First-principles data

lanthanum sulfide (R-3c, No. 167) by DFT (PBEsol) → G_VRH 17.01 GPa, VRH-averaged elastic modulus E 46.47 GPa, elastic stiffness coefficient c11 99.34 GPa, elastic stiffness coefficient c12 65.84 GPa, elastic stiffness coefficient c13 43.18 GPa, elastic stiffness coefficient c33 57.12 GPa
Au5Ag2Al (Pbam) by PET-OMAD-S (machine-learned potential) → min. optical phonon freq. at Γ (imag. as negative) 24.75 cm⁻¹
Mg2ZrIr3 (P2/m), Hf substituting for Zr, 1 in 8 by HSE06 hybrid DFT → density of states within about 0.4 eV of the Fermi energy 0.242 states/eV per atom
ZnAlNO (Pmc21, No. 26) by HSE06 hybrid DFT → calculated maximum bandgap in the neighbourhood of the Fermi energy 3.444 eV, calculated electronic gap between occupied and empty levels 3.444 eV
V3WMn4 (Pmmm), neutral Mn-on-V antisite (8-fold site), 32-atom cell, from the pure elements by r2SCAN meta-GGA (remark: doubtful) → formation enthalpy 0.69 eV
FeCo4Pt (10-10) surface (P6/mmm, No. 191), d_slab = 13.8 Å by DFT (PBEsol) → density of states within about 0.2 eV of the Fermi energy 0.888 states/eV per atom, spin polarisation in the vicinity of the Fermi level -63.88 %, maximum local spin moment 2.712 μB
Mg11MnB4N12 (I4/mmm, No. 139), intermediate pair configuration by PBEsol+DMFT → largest lasting magnetic moment of any d shell in the paramagnetic regime 4.695 μB, instantaneous d-shell moment (maximum over sites) 4.728 μB
Ca2Rh3AlSi4 (P-4m2, No. 115), neutral vacant Si site (site 2 of 3), 30-atom simulation cell, with respect to the elemental phases by SevenNet-0 (machine-learned potential) → formation enthalpy 1.70 eV
VMo (110) surface (Fd-3m, No. 227), d_slab = 8.6 Å by HSE06 hybrid DFT (remark: doubtful: it includes the strain energy of another functional's geometry) → surface energy σ 3.02 J m⁻²
Pb3Ga3Ge2SbO14 (P321, No. 150), Pb-site Sc, site fraction 1/6 by r2SCAN meta-GGA → avg. dopant–NN distance (8 neighbors) 2.432 Å, volume change per atom -0.309 %
Zn2Sn2PBiSb2 (C2, No. 5) by WC → density of states within about 0.4 eV of the Fermi energy 0.077 states/eV per atom
Cr3Rh7 (110) surface (C2/m, No. 12), d_slab = 14.4 Å by DFT (PBEsol) (remark: not the ground state) → surface energy σ 2.95 J m⁻²
Ni6TiSiGe3 (P-6m2) by HSE06 hybrid DFT → formation enthalpy -0.47 eV/atom
V2NiSi2 (001) surface (C2/m, No. 12), d_slab = 15.2 Å by HSE03 → vacuum work function 4.19 eV
SrAl2P2 (P63/mmc, No. 194) by PBEsol+D3 → calculated electronic gap between occupied and empty levels 0.000 eV
NaLaSe2 (R-3m), neutral Se vacancy, 52-atom cell by r2SCAN meta-GGA (remark: doubtful: the run may have ended in a false, metastable or unconverged electronic or spin state) → average outward breathing displacement of the defect's nearest neighbours 0.120 Å, largest displacement magnitude among host-lattice atoms 0.155 Å
Y2Cu3GaGe4 (P-4m2, No. 115), neutral Y-on-Ge antisite defect (site 2 of 3), supercell of 30 atoms by r2SCAN meta-GGA → average outward breathing displacement of the defect's nearest neighbours 0.197 Å, largest displacement magnitude among host-lattice atoms 0.199 Å
Ni2Ag2In5Bi (11-20) surface (P3m1, No. 156), d_slab = 4.5 Å by HISS (remark: doubtful) → density of states within about 0.2 eV of the Fermi energy 0.355 states/eV per atom
Fr4Mg2SeS3 (Cm) by r2SCAN meta-GGA → formation enthalpy -1.46 eV/atom
LaF2I (R-3m, No. 166), neutral vacant La site, supercell of 32 atoms by DFT-LDA (remark: doubtful) → total magnetic moment per cell 0.000 μB, maximum local spin moment 0.000 μB
Cd2Hg2ZnS5 (100) surface (I-4m2, No. 119), d_slab = 8.1 Å by DFT (PBEsol) → VBM depth below vacuum 5.72 eV
Y4C5 (Pbam, No. 55), C-site Si (site 3 of 3), site fraction 1/20 by r2SCAN meta-GGA → density of states within about 0.4 eV of the Fermi energy 0.301 states/eV per atom
Ba2LaRuO6 (P-1, No. 2), O-site F (site 3 of 3), site fraction 1/24 by DFT (PBEsol) (remark: not the ground state) → total magnetic moment per cell 11 μB, maximum local spin moment 1.568 μB
PtNi2Ga (100) surface (I-4m2, No. 119), d_slab = 3.7 Å by DFT-LDA → density of states within about 0.2 eV of the Fermi energy 1.271 states/eV per atom